We ran r²SCAN+rVV10 on cubic Nb₃Bi₂Te₅ (I4̄3m, #217) (anion: Te) and found that its energy change on hydrolysis to give H₂Te is -0.04 eV per H₂O.